Calculated properties

Calculations on rhombohedral In3Ga4P3Sb4 (R3m, #160) with PBEsol yield an atomic volume of 27.2 Å³/atom.
With r²SCAN, we obtain for scheelite-type BaWO4 (I41/a, #88) (started as C2/c) (remark: doubtful: a label or description may not fit the structure that was computed) a ΔEf of -2.88 eV per atom. Experiment gives it a formation enthalpy of -402 kcal/mol (298 K).
With HSE06, we obtain for tetragonal Ba2GaO3Br (P4/nmm, #129) (at 9 GPa) an electron effective mass of 0.41 m0.
With PET-OMat-S (machine-learned potential), we obtain for rhombohedral Sn3Si4Ge7 (R3m, #160) (R3m order with 29% unlike pairs) a lowest zone-center optical phonon frequency (negative if imaginary) of 29.99 1/cm.
Calculations on C14H14N4O6 (P-1) (+2.4% uniaxial strain along [010]) with r2SCAN+D3(BJ) yield a calculated E_gap of 2.19 eV.
Calculations on hexagonal VMoN2 (P-6m2, #187) with RPA@r2SCAN yield a ΔEf of -0.76 eV per atom.
With PET-OMat-S (machine-learned potential), we obtain for orthorhombic Cs2SrClI3 (Immm, #71) a ΔEf of -1.92 eV per atom.
Calculations on hexagonal Ba3As2Sb (P-62m, #189) (-2.4% biaxial strain in the (10-10) plane) with HSE06 yield a calculated minimum direct band gap of 1.129 eV, an E_strain of 7.470 meV per atom and an avg. in-plane stress (+ = tension) of -1.267 GPa.
With rev-vdW-DF2, we obtain for VW4S9Te (R3m) an atomic volume of 18.4 Å³/atom.
With PBEsol, we obtain for trigonal FeCoSi (P3m1, #156) a ΔEf of -0.49 eV per atom.
Calculations on monoclinic Sn4Se3SC4N4F4 (Pm, #6) (-1.5% biaxial strain in the (001) plane) with rev-vdW-DF2 yield an atomic volume of 20.2 Å³/atom.
With HSE06, we obtain for cubic Cs2ScAgF6 (Fm-3m, #225) a ΔEf of -3.11 eV per atom.